[LC-ωPBE-D3(BJ)/SMD//B3LYP-D4] reaction of H3PO4 with the zirconium silicate model compound ZrF3-OSi(OH)3 to break the Zr–O bond under aqueous conditions, 3 additional explicit water molecules, 1 M etchant, alternative to the lowest pathway found, incoming group binds to the metal first (remark: this method missed its lab check; the metal has fewer neighbors than in many solids, so may react far more easily than its film; the metal may hold too few waters; ωB97M-V's barriers on metals are below measured ones; forms with a further bridge, which can be much lower, were left out): effective activation Gibbs energy at 25 °C (maximum rise above the lowest preceding minimum, reactants included) = 35.2 kJ/mol
[LC-ωPBE-D3(BJ)/SMD//B3LYP-D4] reaction in water of the H2F3⁻ anion with the silicon nitride model compound SiF3-NHSiH3 to break the Si–N bond, +3 explicit H2O, 1 M etchant, associative route, 2nd alternative to the lowest route found (remark: this method missed its lab check; rough, as a constrained structure stands in for a saddle; ωB97M-V's Si-N barriers are far below those from measured etch rates): effective activation Gibbs energy at 25 °C (maximum rise above the lowest preceding minimum, reactants included) = 44.3 kJ/mol
[PBE0-D3(BJ)/SMD//B3LYP-D4] breaking of the In-N bond in a cluster model of InN, In(OH)F(H2O)-NHIn(OH)2(H2O), on reaction with HCl in the aqueous phase, explicit solvation by 3 extra waters, 1 molar etchant in preassociated form, bond from metal to entering group formed first (remark: this method missed its lab check; the metal has fewer neighbors than in many solids, so may react far more easily than its film; the metal may hold too few waters; ωB97M-V's barriers on metals are below measured ones; forms with a further bridge, which can be much lower, were left out): effective activation Gibbs energy at 25 °C (maximum rise above the lowest preceding minimum, reactants included) = 59.4 kJ/mol, log₁₀(k_TST/s⁻¹) per bond (25 °C, [preassociated etchant] = 1 M) = 2.4
[r²SCAN-D4/SMD//B3LYP-D4] breaking of the Zr-O bond in a cluster model of ZrO2, Zr(OH)F2-OZr(OH)3, on reaction with H3PO4 in the aqueous phase, 3 further explicit waters, etchant at 1 mol/L, a second alternative to the lowest path found, a path on which the metal first binds the new group (remark: this method missed its lab check; the metal has fewer neighbors than in many solids, so may react far more easily than its film; the metal may hold too few waters; ωB97M-V's barriers on metals are below measured ones; forms with a further bridge, which can be much lower, were left out): effective activation Gibbs energy at 25 °C (maximum rise above the lowest preceding minimum, reactants included) = 55.1 kJ/mol
[PBE0-D3(BJ)/SMD//B3LYP-D4] the aqueous cleavage of the Zr-O bond of Zr(OH)3-OSi(OH)3 (a cluster model of a silicate of Zr) by HF with H3O⁺, 3 further explicit waters, etchant at 1 mol/L, its parts already together, a path on which the metal first binds the new group (remark: this method missed its lab check; the metal has fewer neighbors than in many solids, so may react far more easily than its film; the metal may hold too few waters; ωB97M-V's barriers on metals are below measured ones; forms with a further bridge, which can be much lower, were left out): effective activation Gibbs energy at 25 °C (maximum rise above the lowest preceding minimum, reactants included) = 59.1 kJ/mol, log₁₀(k_TST/s⁻¹) per bond (25 °C, [preassociated etchant] = 1 M) = 2.4
[PBE0-D3(BJ)/SMD//B3LYP-D4] acid hydrolysis of the In–As bond in the InAs cluster model In(OH)2(H2O)-AsH2 by aqueous H3O⁺, no further explicit solvent waters, etchant at 1 M, hydrolysis pathway (remark: this method missed its lab check; the metal has fewer neighbors than in many solids, so may react far more easily than its film; the metal may hold too few waters; with so few waters the barrier may be far off; ωB97M-V's barriers on metals are below measured ones): effective activation Gibbs energy at 25 °C (maximum rise above the lowest preceding minimum, reactants included) = 107.0 kJ/mol, log₁₀(k_TST/s⁻¹) per bond (25 °C, [etchant] = 1 M) = -6.0
[PBE0-D3(BJ)/SMD//B3LYP-D4] GeH(SiH3)(OH)-SiH3 + ClO⁻ reaction in aqueous solution (Ge–Si bond oxidation, SiGe cluster model), extra explicit H2O: 3, etchant: 1 M, path: alternative to the lowest found, mechanism: one-step oxidation (remark: this method missed its lab check; only the oxidant's O transfer was searched, and its Cl transfer may be much faster; ωB97M-V's barriers for Ge and SiGe are far above those from measured etch rates): effective activation Gibbs energy at 25 °C (maximum rise above the lowest preceding minimum, reactants included) = 45.3 kJ/mol
[ωB97M-V/SMD//B3LYP-D4] the aqueous cleavage of the Zn-O bond of Zn(OH)(H2O)2-OSn(OH)3 (a cluster model of an oxide of In, Ga, Zn or Sn, such as IGZO or ITO) by HF2⁻, 3 further explicit waters, etchant at 1 mol/L, a path on which the metal first binds the new group (remark: this method missed its lab check; the metal has fewer neighbors than in many solids, so may react far more easily than its film; the metal may hold too few waters; ωB97M-V's barriers on metals are below measured ones; forms with a further bridge, which can be much lower, were left out): effective activation Gibbs energy at 25 °C (maximum rise above the lowest preceding minimum, reactants included) = 39.4 kJ/mol, log₁₀(k_TST/s⁻¹) per bond (25 °C, [etchant] = 1 M) = 5.9